DFT results

Calculations on the Ti(10$\bar{1}$1) (P6$_3$/mmc)/Ge(100) (Fd$\bar{3}$m) interface with r²SCAN+rVV10 (remark: this method failed a lab check: work of separation) yield a work of separation of 3.18 J/m². With r²SCAN+rVV10, we obtain for the PtCoO$_2$(11$\bar{2}$0) (R$\bar{3}$m)/GaN(10$\bar{1}$0) (P6$_3$mc) interface, fit 3 (remark: this method failed a lab check: work of separation) a work of separation of 1.82 J/m². With r²SCAN+rVV10, we obtain for the CaTi$_2$O$_4$(001) (Cmcm)/HfB$_{12}$(110) (Fm$\bar{3}$m) interface a work of separation of 2.47 J/m², a shortest distance across of 1.45 Å and a contact potential of -2.37 eV. With r²SCAN+rVV10, we obtain for the Li$_2$Te(111) (Fm$\bar{3}$m)/CaI$_2$(0001) (P$\bar{3}$m1) interface a work of separation of 0.216 J/m², a shortest distance across of 2.99 Å and an interface dipole of 0.391 eV. With r²SCAN+rVV10, we obtain for the Be(0001) (P6$_3$/mmc)/MgO(100) (Fm$\bar{3}$m) interface (remark: this method failed a lab check: work of separation) a work of separation of 0.653 J/m². With r²SCAN+rVV10, we obtain for Pmmn RuB2(001) on I4/mmm Ba2PbO4(110) (remark: this method failed a lab check: work of separation) a work of separation of 2.29 J/m². Calculations on the TiN(100) (Fm$\bar{3}$m)/NaBr(100) (Fm$\bar{3}$m) interface with r²SCAN+rVV10 (remark: this method failed a lab check: work of separation) yield a work of separation of 0.360 J/m². With r²SCAN+rVV10, we obtain for the SrWO$_4$(101) (I4$_1$/a)/Bi$_2$O$_2$Se(112) (I4/mmm) interface a work of separation of 0.733 J/m², a shortest distance across of 2.47 Å and an interface dipole of -0.857 eV.